Computed values

[PBE0-D3(BJ)//ωB97X-D3(BJ)] the product complex of the gas-phase ligand exchange SiH(OCH3)3 + AlH3 → SiH2(OCH3)2 + AlH2(CH3O), singlet (remark: not checked against measurements): enthalpy at 298 K relative to the separated reactants = -126.1 kJ/mol
[harmonic transition-state theory on optB88-vdW//rev-vdW-DF2] decomposition of surface-bound CH3OH to surface-bound CH3O and H on Ru(0001) with 5.9 coadsorbed C2H5 per nm², 1.02 nm² cell (remark: the same calculation in rev-vdW-DF2 missed its lab check on clean surfaces' barriers): log10 of the forward rate constant in s⁻¹ (200 °C) = 4.2, log10 of the forward rate constant in s⁻¹ (300 °C) = 5.5, log10 of the forward rate constant in s⁻¹ (400 °C) = 6.4, log10 of the backward rate constant in s⁻¹ (300 °C, per site at unit coverages) = 3.9, log10 of the reaction probability per collision from the gas (300 °C, if the layer doesn't block it) = -6.8
[RPBE ΔSCF on r2SCAN+rVV10 geometries] pristine (010) facet of Pnma NiSi (smallest lattice constant b), surface Si atom (bonded to 4 Ni and Si, and to Zr of the adsorbate; 0.2 Å above the adsorbate-free surface's top heavy atom) beside intact adsorbed Zr(NEtMe)4, coverage 0.44 per nm² (remark: its lab check passed, but had no case like this; the thin slab distorts; the surface is metastable, as it has a lower form; partly dissociated, with a bond stretched by over 18%): core-level Si 2p3/2 binding energy (from the Fermi level, calibrated to one measured line) = 98.80 eV, core-level Si 2p3/2 binding-energy shift (relative to the substrate's own line) = -0.88 eV
[r2SCAN] Nd-substituted polar orthorhombic HfO2 with Nd on 6.25% of cation sites and 1.56% of the O sites vacant to compensate it, (111) film at +2% biaxial strain, one quasi-random Hf30Nd2O63 cell, uniform polarization reversal with oxygen crossing the cation planes, through Pbcm (remark: the same calculation in r2SCAN+rVV10 missed its lab check; real films switch at far lower fields): intrinsic coercive field from the path's steepest slope (forward) = 19.5 MV/cm, intrinsic coercive field from the path's steepest slope (backward) = 18.6 MV/cm